- PdZrF$_8$ (P4$_2$/m, no. 84): r²SCAN+rVV10 calculated density 3.62 g/cm^3, cohesive energy (E$_{coh}$) 4.39 eV per atom
- CuPdTe$_3$ (P$\bar{3}$m1, no. 164): r²SCAN+rVV10 formation energy from the elements -0.22 eV per atom
- Sc$_7$Zr$_2$S$_{11}$ (P$\bar{1}$, no. 2): r²SCAN+rVV10 average voltage vs. Li down to 0.05 V 0.29 V, Li storage capacity down to 0.05 V 694 mAh/g, volume change on Li uptake down to 0.05 V 90 %
- Ni$_3$Ti$_5$Cl$_{24}$ (P$\bar{3}$1m, no. 162): r²SCAN+U+rVV10 calculated VBM–CBM gap 0.96 eV
- Mg3Ta2N4 (P63/mmc): r²SCAN calculated density 7.80 g/cm^3, signed distance to the hull of all other phases (positive above) 129 meV atom⁻¹, cohesive energy (E$_{coh}$) 5.55 eV per atom, DOS at the Fermi level 0.38 per eV per atom
- NiPd$_{11}$Tl$_4$H$_3$ (Pmmm, no. 47): r²SCAN mean atomic volume 14.1 Å3/atom
- NaAgBiSnO$_6$ (C2, no. 5): r²SCAN formation energy from the elements -1.06 eV per atom
- Ca$_2$YP (I4/mmm, no. 139): r²SCAN largest local moment 0.07 μ_B, volume magnetization μ$_{0M}$ 0.00 T, absolute value of the spin polarization at E$_F$ 0.00 %, FM stabilisation energy against the most favourable competing order -28 meV per magnetic atom
- Co$_2$NbSi (Pnma, no. 62): r²SCAN formation energy from the elements -0.39 eV per atom
- CoSn$_2$O$_6$ (Pbcn, no. 60): r²SCAN+U+rVV10 mean atomic volume 10.7 Å3/atom
- C14 TiMn$_2$, j: 0.9, double counting: fixed, bands: r2scan, kelvin: 600: r²SCAN+DMFT at 600 K with J = 0.9 eV and a fixed double counting share of the density of states projected onto magnetic ions at the poorer gap edge in dynamical mean-field theory (0 if there is no gap or a wide band sets it) 0.00 %
- TlMg$_2$OsO$_6$ (P$\bar{1}$, no. 2): HSE06 calculated lowest direct bandgap 1.39 eV, calculated density 7.47 g/cm^3
- MgGe2Bi2 (I4/mmm): r²SCAN+rVV10 net magnetic moment μ 0.00 μB/atom
- Ti3VN4 (P63/mmc), no spin: r²SCAN mean atomic volume 9.2 Å3/atom
- HfZn3 (Cmcm): r²SCAN modulus of rigidity (G) 41 GPa, modulus of elasticity 109 GPa
- Sr2NiN2 (I4/mmm): r²SCAN+rVV10 formation energy from the elements -0.77 eV per atom
- Cr2Be (I4/mcm): r²SCAN bulk modulus K 88 GPa
- SrRuO$_5$ (P6$_4$22, no. 181): r²SCAN calculated VBM–CBM gap 1.10 eV
- V3Mn2Si3 (P63/mcm): r²SCAN largest local moment 2.10 μ_B, volume magnetization μ$_{0M}$ 0.00 T, absolute value of the spin polarization at E$_F$ 0.00 %, FM stabilisation energy against the most favourable competing order -9 meV per magnetic atom
- KNb$_6$Te$_8$ (P$\bar{3}$, no. 147): r²SCAN+DMFT at 600 K with a fixed double counting share of the density of states projected onto magnetic ions at the poorer gap edge in dynamical mean-field theory (0 if there is no gap or a wide band sets it) 0.00 %
- Ta4Ru5 (P-1), no spin: r²SCAN formation energy from the elements -0.40 eV per atom
- FeVO3 (Pna21): r²SCAN+U mean atomic volume 10.7 Å3/atom
- K$_4$LiBi$_{11}$Fe$_{12}$O$_{38}$ (F$\bar{4}$3m, no. 216): r²SCAN+rVV10 net magnetic moment μ 0.00 μB/atom
- CrSeI (Pmmn): r²SCAN+rVV10 fit to orders, Monte Carlo magnetic ordering temperature T$_{ord}$ (total-energy mapping method) 226 K
- Fe$_2$Co$_4$AlGe (R$\bar{3}$m, no. 166): r²SCAN mean atomic volume 11.4 Å3/atom
- Li$_3$MnAl$_2$NbO$_7$ (P3m1, no. 156): r²SCAN+U net magnetic moment μ 0.00 μB/atom
- BaMgVF$_6$ (P2$_1$, no. 4): r²SCAN+U calculated lowest direct bandgap 2.83 eV
- Zn2Co2FeO5 (C2): r²SCAN+U mean atomic volume 12.0 Å3/atom
- tetragonal RbLiN₂O₆ (I-42d, #122): HSE06 calculated lowest direct bandgap 5.42 eV
- Fe$_2$As (diiron arsenide) (P4/nmm, no. 129): r²SCAN+rVV10 largest local moment 2.91 μ_B, volume magnetization μ$_{0M}$ 0.00 T, absolute value of the spin polarization at E$_F$ 0.00 %, FM stabilisation energy against the most favourable competing order -5.7 meV per magnetic atom; vs lab value: ordered moment = 1.28 μB (Cu2Sb type, for Fe, site M(I))
- LaGa$_3$O$_3$ (R3m, no. 160): r²SCAN mean atomic volume 17.0 Å3/atom
- NiAsO$_4$ (P2$_1$/c, no. 14): r²SCAN+U (remark: not an altermagnet) transport spin polarization for the optimal current direction 0.00 %, largest altermagnetic splitting between spin-up and spin-down bands 0.00 eV, mean altermagnetic band splitting 0.000 eV